DFT results

vapor-phase ligand metathesis of Co(CH2CHCH2)(CO)3 with AlI3 giving CoI(CO)3 and Al(CH2CHCH2)I2 | collision-limit rate theory on PW6B95-D3(BJ)//ωB97X-D3(BJ) (remark: not checked against measurements; no saddle was found, and the real rate may be far lower; needs a change of spin, so may be far slower; another path, which needs no crossing of spins, may set the rate) | log10 of an upper bound on the rate constant in cm³ molecule⁻¹ s⁻¹ (100 °C, triplet path, high-pressure limit): -10.1 | log10 of an upper bound on the rate constant in cm³ molecule⁻¹ s⁻¹ (200 °C, triplet path, high-pressure limit): -9.8 | log10 of an upper bound on the rate constant in cm³ molecule⁻¹ s⁻¹ (300 °C, triplet path, high-pressure limit): -9.7 | log10 of an upper bound on the rate constant in cm³ molecule⁻¹ s⁻¹ (400 °C, triplet path, high-pressure limit): -9.6